Calculated properties

When the reaction Ga(C2H5)2* → GaC2H5* + H* + C2H4(g) (β-hydride elimination; the group's β H atom goes to a surface As atom that is two bonds from its site) at a threefold atom at the trench's edge and the dimer atom that it bears (Ga-H and As-Ga(C2H5)2) on otherwise bare β2(2×4)-reconstructed GaAs(001) surface (2.55 nm² surface cell) is calculated with r2SCAN+rVV10, the H-As distance at the transition state (a bond that the reaction forms) is 1.61 Å, the C-H distance at the transition state (a bond that the reaction breaks) is 1.81 Å, the Ga-C distance at the transition state (a bond that the reaction breaks, shorter of two) is 2.25 Å, the Ga-C distance at the transition state (a bond that the reaction breaks, longer of two) is 2.96 Å and the lower bound on the transition state's imaginary frequency is 600 cm-1.